PbTe (Fm-3m): calculated and measured properties

Electron mass
- calculated, DFT (LDA): 0.117 m_e
- expt.: 0.22 m_e (300 K)
- expt.: 0.21 m_e (halite, density-of-states)

Debye temperature
- calculated, DFT-PBEsol: 185.5 K
- calculated, DFT (LDA): 192.1 K
- calculated, PET-MAD-S 1.6 (machine-learned potential): 161.1 K
- calculated, r²SCAN+rVV10: 187.1 K
- expt.: 136 K (from elastic constants, ultrasonic wave velocity)
- expt.: 125 K (cubic, single crystal)

Longitudinal speed of sound
- calculated, r²SCAN+rVV10: 3.163 km/s
- calculated, DFT (LDA): 3.207 km/s
- calculated, DFT-PBEsol: 3.155 km/s
- calculated, PET-MAD-S 1.6 (machine-learned potential): 2.868 km/s
- expt.: 2910 m/s, or 2.91 km/s (rock-salt, ultrasonic)

Bulk modulus
- calculated, PET-MAD-S 1.6 (machine-learned potential): 38.37 GPa
- calculated, DFT-PBEsol: 45.93 GPa
- calculated, r²SCAN+rVV10: 44.78 GPa
- calculated, DFT (LDA): 48.83 GPa
- expt.: 40.85 GPa (rock salt, single crystal, from stiffness constants)

Transverse speed of sound
- calculated, PET-MAD-S 1.6 (machine-learned potential): 1.591 km/s
- calculated, DFT-PBEsol: 1.812 km/s
- calculated, DFT (LDA): 1.854 km/s
- calculated, r²SCAN+rVV10: 1.838 km/s
- expt.: 1610 m/s, or 1.61 km/s (rock-salt, ultrasonic)
- expt.: 1600 m/s, or 1.6 km/s (NaCl type)
- expt.: 1559 m/s, or 1.559 km/s

Density
- calculated, DFT (LDA): 8.562 g/cm³
- expt.: 8242 kg/m³, or 8.242 g/cm³ (cubic, 300 K)
- expt.: 8.16 g/cm³ (given as specific gravity)
- expt.: 8.2 g/cm³ (altaite, specific gravity)
- expt.: 8.15 g/cm³ (altaite, natural mineral)

Young's modulus
- calculated, PET-MAD-S 1.6 (machine-learned potential): 51.14 GPa
- calculated, r²SCAN+rVV10: 68.44 GPa
- calculated, DFT-PBEsol: 67.86 GPa
- calculated, DFT (LDA): 73.57 GPa
- expt.: 58 GPa
- expt.: 54.1 GPa (rock salt, ultrasonic sound velocity)
- expt.: 56 GPa (cubic, polycrystal, 293 K)
- expt.: 56.9 GPa